Calculated properties

[rVV10] WMoSe4 (P-6m2): arithmetic mean of the Voigt and Reuss shear moduli = 32.35 GPa, VRH-averaged elastic modulus E = 79.99 GPa, C11 = 168.6 GPa, C12 = 39.52 GPa, C13 = 14.09 GPa
[PBE+U] Ca2ScMnO5 (Ima2): maximum local spin moment = 3.880 μB
[GGA-PBEsol] MnS (R-3m), biaxial ε_∥ = +1.2%, (0001) plane: net magnetization = 0.00 μ_B/atom
[PW91] D03-ordered Fe3Al (remark: without LO-TO splitting): highest Γ-point phonon frequency = 352 cm⁻¹
[LAK] PtSe2, two-dimensional crystal, uniaxially strained in-plane by +1%, normal to a shortest lattice vector: E_vac − E_VBM = 6.00 eV
[SevenNet-l3i5 (machine-learned potential)] Al4PAs3 (Pmm2): bulk modulus = 72 GPa
[SevenNet-l3i5 (machine-learned potential)] Y2Fe2AlSb (Amm2) (remark: without LO-TO splitting): highest Γ-point phonon frequency = 328 cm⁻¹
[GGA-PBE] In2AlAs3 (P3m1) (remark: doubtful): arithmetic mean of the Voigt and Reuss shear moduli = 27.22 GPa, VRH-averaged elastic modulus E = 69.16 GPa, C11 = 91.26 GPa, C12 = 36.31 GPa, C13 = 24.58 GPa, C33 = 98.74 GPa